r2SCAN gives an O atom (bonded to 1 In, 1 Ga and 1 Zn; 3.94 Å from the defect) at an O vacancy (charge +2; the missing O was bonded to 3 In; nearest metals In at 2.2 Å, In at 2.9 Å, In at 3.0 Å, Zn at 3.1 Å and Ga at 3.6 Å) in non-crystalline In–Ga–Zn oxide with [In]:[Ga]:[Zn] = 2:1:2 (remark: not checked against measurements; a learned potential made the glass; without the cell's charged background, about 0.2 eV higher per unit of positive charge; with the core hole its sign may differ) an initial-state O 1s binding-energy shift (relative to its element's mean in the defect-free film) of 0.41 eV and an initial-state O 1s binding-energy shift (relative to the same atom without the defect) of -0.04 eV.
r2SCAN predicts that an O atom (bonded to 1 In and 3 Zn; 3.30 Å from the defect) at interstitial H (charge -1; as a hydroxyl; nearest metals Zn at 2.4 Å, Zn at 2.6 Å, In at 2.8 Å, In at 2.8 Å and In at 2.9 Å) in amorphous InGaZnO4 (remark: not checked against measurements; a learned potential made the glass; it may ionize in a larger cell; metals trap two of the electrons, and in HSE06 such forms are almost never as stable as charge +1; without the cell's charged background, about 0.2 eV higher per unit of positive charge; with the core hole its sign may differ) has an initial-state O 1s binding-energy shift (relative to its element's mean in the defect-free film) of -0.01 eV and an initial-state O 1s binding-energy shift (relative to the same atom without the defect) of -0.21 eV.
r2SCAN gives an O atom (bonded to 2 In and 2 Zn; 2.65 Å from the defect) at an O vacancy (charge 0; the missing O was bonded to 1 In, 2 Ga and 1 Zn; nearest metals Ga at 1.5 Å, In at 1.9 Å, Zn at 2.0 Å, Ga at 2.4 Å and In at 3.2 Å) in non-crystalline In–Ga–Zn oxide with [In]:[Ga]:[Zn] = 2:1:3 (remark: not checked against measurements; a learned potential made the glass; with the core hole its sign may differ) an initial-state O 1s binding-energy shift (relative to its element's mean in the defect-free film) of -0.17 eV and an initial-state O 1s binding-energy shift (relative to the same atom without the defect) of 0.19 eV.
r2SCAN predicts that an O atom (bonded to 1 In, 1 Ga and 2 Zn; to 1 Ga and 2 Zn without the defect; 3.06 Å from the defect) at interstitial H (charge +1; as a hydroxyl; nearest metals Zn at 2.3 Å, Zn at 2.5 Å, In at 2.7 Å, Ga at 2.9 Å and Ga at 3.0 Å) in non-crystalline In–Ga–Zn oxide with [In]:[Ga]:[Zn] = 2:2:1 (remark: not checked against measurements; a learned potential made the glass; includes a lasting rearrangement of the glass; without the cell's charged background, about 0.2 eV higher per unit of positive charge; with the core hole its sign may differ) has an initial-state O 1s binding-energy shift (relative to its element's mean in the defect-free film) of 0.07 eV and an initial-state O 1s binding-energy shift (relative to the same atom without the defect) of 0.62 eV.
r2SCAN predicts that an O atom (bonded to 3 In; 2.80 Å from the defect) at an O vacancy (charge +2; the missing O was bonded to 3 In and 1 Zn; nearest metals In at 2.4 Å, Zn at 2.5 Å, In at 2.6 Å, In at 2.6 Å and In at 3.4 Å) in amorphous In-Ga-Zn oxide (In:Ga:Zn = 2:1:1) (remark: not checked against measurements; a learned potential made the glass; without the cell's charged background, about 0.2 eV higher per unit of positive charge; with the core hole its sign may differ) has an initial-state O 1s binding-energy shift (relative to its element's mean in the defect-free film) of -0.15 eV and an initial-state O 1s binding-energy shift (relative to the same atom without the defect) of 0.39 eV.
r2SCAN predicts that an O atom (bonded to 2 In and 1 Ga; 3.87 Å from the defect) at an O vacancy (charge +2; the missing O was bonded to 4 In; nearest metals In at 2.2 Å, In at 2.2 Å, In at 2.7 Å, In at 3.4 Å and In at 3.7 Å) in non-crystalline In–Ga–Zn oxide with [In]:[Ga]:[Zn] = 4:1:1 (remark: not checked against measurements; a learned potential made the glass; includes a lasting rearrangement of the glass; without the cell's charged background, about 0.2 eV higher per unit of positive charge; with the core hole its sign may differ) has an initial-state O 1s binding-energy shift (relative to its element's mean in the defect-free film) of -0.36 eV and an initial-state O 1s binding-energy shift (relative to the same atom without the defect) of -0.12 eV.
r2SCAN predicts that an O atom (bonded to 1 Ga and 2 Zn; 3.26 Å from the defect) at an O vacancy (charge 0; the missing O was bonded to 1 Ga and 2 Zn; nearest metals Ga at 1.6 Å, Zn at 1.6 Å, Zn at 1.7 Å, Zn at 3.2 Å and Ga at 3.3 Å) in a-GaZnO (Ga:Zn = 1:5) (remark: not checked against measurements; a learned potential made the glass; with the core hole its sign may differ) has an initial-state O 1s binding-energy shift (relative to its element's mean in the defect-free film) of -0.07 eV and an initial-state O 1s binding-energy shift (relative to the same atom without the defect) of 0.08 eV.
r2SCAN predicts that an O atom (bonded to 2 In, 1 Ga and 1 Zn; 3.43 Å from the defect) at interstitial H (charge +1; as a hydroxyl; nearest metals Ga at 2.5 Å, Ga at 2.5 Å, In at 2.6 Å, Ga at 2.9 Å and Ga at 3.3 Å) in non-crystalline In–Ga–Zn oxide with [In]:[Ga]:[Zn] = 1:2:1 (remark: not checked against measurements; a learned potential made the glass; without the cell's charged background, about 0.2 eV higher per unit of positive charge; with the core hole its sign may differ) has an initial-state O 1s binding-energy shift (relative to its element's mean in the defect-free film) of -0.18 eV and an initial-state O 1s binding-energy shift (relative to the same atom without the defect) of -0.43 eV.